First-principles data

Ca2H3Cl (P-3m1, #164) by SevenNet-0 (machine-learned potential) → mean atomic volume 14.2 Å³ per atom